monoclinic Mg$_{2}$O$_{4}$SnZn (P2/m, No. 10)
functional: HSE06
distance from zinc to the closest atom in its first coordination shell: 2.133 angstrom
distance from zinc to the furthest atom in its first coordination sphere: 2.133 angstrom